Within DFT-HSE06, an O$_{C}$-V$_{C}$ pair in 4H-SiC (at the h site of C and the k site of C, spin moment 1 μB in charge state +1 and 0 μB in charge state 0) (remark: such energies were too low in their lab check) is found to have an E$_{em}$ for electron capture at q = +1 (vertical, if radiative) of 0.92 eV, an E$_{opt}$ (vertical), electron photoionization to the conduction band from charge 0 of 1.92 eV, a vertical emission energy for radiative capture of a hole by the defect in charge state 0 of 1.22 eV and a vertical hole photoionization energy of the defect in charge state +1 of 2.22 eV.